Computed values

Q: What does DD-RSH-CAM with spin-orbit coupling give for ZnCN2 in I-42d?
A: The calculated DD-RSH-CAM direct–fundamental gap difference E_g,dir − E_g is 0.42 eV.

Task: estimate the r2SCAN (on a learned potential's structures, which DFT didn't relax again where its forces were small, with any size correction from that potential's own relaxations) result for orthorhombic ZnSiN2 in Pna2_1.
Answer: migration energy E_m of Cu_i along the easiest route 0.528 eV

Task: estimate the the study of doping limits (r2SCAN, against HSE06's band edges) result for M-YTaO4 in C2/c.
Answer: n-type doping limit below the conduction band minimum 0.44 eV and p-type Fermi-level pinning energy above the valence-band maximum 1.16 eV

Task: estimate the r²SCAN result for ZrAsSe in P4/nmm.
Answer: B_0 108 GPa

Q: What does BEEF-vdW, on RPBE's structures give for Mo2As3P(20-1) in Cm?
A: The energy of adsorption E_ad of nitrogen at the BEEF-vdW level is 0.43 eV.

Task: estimate the r2SCAN+rVV10 result for CdS in P6_3mc.
Answer: splitting between the lowest and next conduction bands at the conduction band minimum 0.78 eV, minimum splitting between the top two valence bands near the VBM 0.00 eV, minimum eigenvalue of the hole effective-mass tensor 1.20 m0, effective hole mass m_h* along the direction of largest mass 1.33 m0, abs(E_v↑ − E_v↓) 0.00 eV and energy separation between the highest and second-highest valence bands at the VBM k-point 0.00 eV
When CdS (wurtzite, P63mc) is measured, the hole mass is 0.8 m_e.

Task: estimate the HSE result for LaSbS3 in P21/c.
Answer: calculated lowest direct bandgap 2.51 eV

Task: estimate the HSE result for YCu2ScTe4 in P2/m.
Answer: calculated VBM–CBM gap 0.7 eV

Task: estimate the GGA-PBEsol result for La2C(10-17) in R-3m.
Answer: surface formation energy 0.7 J m⁻²

Task: estimate the r2SCAN+rVV10 result for Ag2HgSiSeS3 in Pmn2_1.
Answer: density ρ 5.67 g cm⁻³, energy above the lowest-energy combination of other phases 31 meV/atom and cohesive energy E_c 3.36 eV atom⁻¹

Q: What does GGA-PBEsol give for Zr7N8(-212) in P-1?
A: The surface formation energy is 1.4 J m⁻².

Q: What does r2SCAN+rVV10 give for CrB4 in Pnnm?
A: The magnetic moment per atom is 0.0 Bohr magnetons per atom.

Q: What does r2SCANh give for Mg7HgCd16S24 in Pm?
A: The magnetic moment per atom is 0.0 Bohr magnetons per atom.

Q: What does an optimally tuned hybrid give for Nd4Cu2O7 in C2/m (remark: 4f levels left out)?
A: The calculated VBM–CBM gap is 4.0 eV.

Q: What does r²SCAN give for Ti6ZnSb in P-6m2?
A: The enthalpy of formation is -0.3 eV atom⁻¹.

Q: What does r²SCAN give for Nb6RuZn(221) in Pm-3?
A: The electron work function is 3.8 eV.

Q: What does r²SCAN give for Li3BaGe2 in C2/m?
A: The density ρ is 3.97 g cm⁻³, the energy above the lowest-energy combination of other phases is 50 meV/atom, the cohesive energy E_c is 2.87 eV atom⁻¹ and the total density of states (TDOS) at E_F is 0.28 per eV per atom.

Task: estimate the RPBE result for the (110) surface of ScTaRu2 in Fm-3m.
Answer: energy of oxygen adsorption with the revised Perdew–Burke–Ernzerhof (RPBE) functional -1.89 eV

Q: What does HSEsol give for Cu8Mg4Ge4SbTe15 in Cm?
A: The enthalpy of formation is -0.3 eV atom⁻¹.

Q: What does r²SCAN give for YBO3 in Cmcm?
A: The enthalpy of formation is -3.4 eV atom⁻¹.

Task: estimate the rev-vdW-DF2 result for TaSe3 in P2_1/m.
Answer: density ρ 7.95 g cm⁻³, energy above the lowest-energy combination of other phases -47 meV/atom and total density of states (TDOS) at E_F 0.17 per eV per atom

Task: estimate the r²SCAN result for PdSn7W8O32 in C2.
Answer: density ρ 7.37 g cm⁻³, energy above the lowest-energy combination of other phases 91 meV/atom and cohesive energy E_c 5.74 eV atom⁻¹

Q: What does GGA-PBEsol give for ε1-Cu3Ge?
A: The density ρ is 8.95 g cm⁻³ and the total density of states (TDOS) at E_F is 0.27 per eV per atom.

Q: What does r²SCAN give for YMgAl(11-21) in P-62m (remark: on the MgAl side of (11−21), next to Al, Mg and Y)?
A: The r²SCAN co-adsorption energy of adjacent H2 fragments is -1.48 eV.

Task: estimate the r2SCAN+rVV10 result for SrPt2As2(101) in P2_1/c.
Answer: electron work function 4.1 eV

Q: What does HSE give for B3 BeTe (carriers: electrons)?
A: The HSE06 conduction-band effective mass in the light-mass direction is 0.37 m0, the largest principal electron effective mass (HSE06) is 0.37 m0, the assured conduction-band density of states effective mass at the HSE06 level is 1.01 m0, the electron Fermi-surface complexity factor calculated with the HSE06 hybrid functional is 4.5, the assured n-type complexity factor calculated with the HSE06 hybrid functional is 4.5 and the minimum vertical separation between the two lowest conduction bands near the CBM (HSE06) is 0.69 eV.

Q: What does HSE06+D3 give for CuHg2GaTe4 in I-42m?
A: The magnetic moment per atom is 0.0 Bohr magnetons per atom.

Task: estimate the r²SCAN result for Zr8MnCu in P-3m1.
Answer: B_0 87 GPa

Task: estimate the r²SCAN result for NiIrGe2 in P2_1/m.
Answer: enthalpy of formation -0.3 eV atom⁻¹

Task: estimate the r2SCAN+rVV10 result for ZrVW in Imma.
Answer: degree of elongation of the equilibrium particle shape 1.02, flatness of the Wulff construction 1.01, area-averaged γ of the equilibrium crystal shape (ECS) 2.826 J m⁻², E_f of a 5 nm nanoparticle 0.319 eV atom⁻¹ and sphericity (Wulff construction) 0.97

Task: estimate the r²SCAN result for Sc8C4N in R-3m.
Answer: enthalpy of formation -0.8 eV atom⁻¹

Task: estimate the r²SCAN result for Zr5Rh2In4(130) in Pbam.
Answer: surface formation energy 1.6 J m⁻²